r²SCAN predicts that Cu6In (Fm-3m) has a magnetic moment per atom of 0.0 Bohr magnetons per atom.
r2SCANh predicts that Ba₃Sm₄O₉ (R3) (remark: 4f moments left out) has a magnetic moment per atom of 0.0 Bohr magnetons per atom.
r²SCAN gives Ba2MoN2 (C2/m) a magnetic moment per atom of 0.0 Bohr magnetons per atom.
r2SCAN+U gives Ni₃BIO₈ (R3̄m) a magnetic moment per atom of 0.0 Bohr magnetons per atom.
r²SCAN gives BaIn₂Sn₂Sb₂ (R3̄m) a magnetic moment per atom of 0.0 Bohr magnetons per atom.
r²SCAN gives antiperovskite Sr₃SbN (Pm3̄m) a magnetic moment per atom of 0.0 Bohr magnetons per atom.
r²SCAN gives NaMg₄ (I4̄) a magnetic moment per atom of 0.0 Bohr magnetons per atom.
r²SCAN gives Ti4CoIr (F-43m) a magnetic moment per atom of 0.0 Bohr magnetons per atom.
r2SCAN+U predicts that Mg₁₁Mn₇Fe₂GaRhSnGe₇O₄₀ (R3m) (remark: the magnetic order is undecided) has a magnetic moment per atom of 0.2 Bohr magnetons per atom.
r²SCAN gives BaCo₄N₂ (Cmmm) (remark: the magnetic order is undecided) a magnetic moment per atom of 0.0 Bohr magnetons per atom.
r2SCAN+rVV10 gives PtGa₂SiS₆ (P2₁/c) a magnetic moment per atom of 0.0 Bohr magnetons per atom.
r2SCAN+rVV10 predicts that Ga₂V₃S₆ (P3̄) has a magnetic moment per atom of 0.0 Bohr magnetons per atom.
r2SCAN+rVV10 predicts that BiScSnO5 (C2/c) has a magnetic moment per atom of 0.0 Bohr magnetons per atom.
r2SCAN+rVV10 gives CuCoIn2Se5 (P1) (remark: the magnetic order is undecided) a magnetic moment per atom of 0.0 Bohr magnetons per atom.
r2SCANh predicts that Ca₄VO₅ (R3̄m) has a magnetic moment per atom of 0.0 Bohr magnetons per atom.
r²SCAN gives Zn2WO5 (Cmcm) a magnetic moment per atom of 0.0 Bohr magnetons per atom.
r²SCAN predicts that FeCoPt2 (I4/mmm) has a magnetic moment per atom of 1.5 Bohr magnetons per atom.
r²SCAN predicts that ZrTi₅C₆ (C2/m) has a magnetic moment per atom of 0.0 Bohr magnetons per atom.
r²SCAN predicts that Na3Li2Fe3Zr2Ti2O15 (P3) has a magnetic moment per atom of 0.0 Bohr magnetons per atom.
r²SCAN predicts that Cu₄ZrTi₂O₈ (P2/m) has a magnetic moment per atom of 0.0 Bohr magnetons per atom.
r2SCAN+U gives YCu₃GaTc₃O₁₂ (R3̄) a magnetic moment per atom of 0.3 Bohr magnetons per atom.
r²SCAN predicts that K₁₄LaTcSi₄O₂₀ (I4̄) has a magnetic moment per atom of 0.0 Bohr magnetons per atom.
r²SCAN predicts that Sc2ZrTaN5 (Pbam) has a magnetic moment per atom of 0.0 Bohr magnetons per atom.
HSE predicts that Li₂V(PO₄)F₂ (Pnma) (remark: the magnetic order is undecided) has a magnetic moment per atom of 0.2 Bohr magnetons per atom.